{"formula": "HfTeSe", "sg": "C2/m", "xc": "r2SCAN+rVV10", "electronic density of states N(EF) with SO coupling [per eV per atom]": 0.04}